Simulation summary

Task: estimate the r2SCAN result for rhombohedral SrGe2 (R-3m, no. 166).
Answer: magnetic moment 0.00 μB/atom

Task: estimate the r²SCAN+U result for orthorhombic PtNi5O8 (Immm, no. 71).
Answer: magnetic moment 0.00 μB/atom

Q: What does r2SCAN give for rhombohedral Be13Fe2B4 (R-3m, no. 166)?
A: The magnetic moment is 0.00 μB/atom.

Q: What does r²SCAN+rVV10 give for triclinic IrTeF7 (P1, no. 1)?
A: The magnetic moment is 0.00 μB/atom.

Task: estimate the r2SCAN result for monoclinic RhEr2Si2 (C2/m, no. 12) (remark: 4f moments left out).
Answer: magnetic moment 0.00 μB/atom

Q: What does r2SCAN give for Ga5Ge3 (P-1)?
A: The magnetic moment is 0.00 μB/atom.

Task: estimate the r2SCAN result for monoclinic InMnSi (P21, no. 4) (remark: the magnetic order is undecided).
Answer: magnetic moment 0.69 μB/atom

Task: estimate the r²SCAN+rVV10 result for Cu3GaO6 (R3).
Answer: magnetic moment 0.20 μB/atom

Q: What does r²SCAN+rVV10 give for trigonal TiPtTe2 (P3m1, no. 156)?
A: The magnetic moment is 0.00 μB/atom.

Q: What does r2SCAN give for trigonal Mn4Ca3NaTe8 (P-3m1, no. 164) (remark: the magnetic order is undecided)?
A: The magnetic moment is 0.00 μB/atom.

Task: estimate the r2SCAN result for Sr2Ca3O5 (Immm).
Answer: magnetic moment 0.00 μB/atom

Task: estimate the r2SCAN result for monoclinic Ga2Ge (C2, no. 5).
Answer: magnetic moment 0.00 μB/atom

Q: What does r²SCAN+U give for tetragonal MoV2O4 (P4122, no. 91)?
A: The magnetic moment is 0.29 μB/atom.

Task: estimate the r²SCANh result for tetragonal Cu2CaO2 (I41/amd, no. 141).
Answer: magnetic moment 0.00 μB/atom

Q: What does r2SCAN give for orthorhombic Y2Ge (Pnma, no. 62)?
A: The magnetic moment is 0.62 μB/atom.

Task: estimate the r²SCAN+rVV10 result for monoclinic SbB3O6 (C2, no. 5).
Answer: magnetic moment 0.00 μB/atom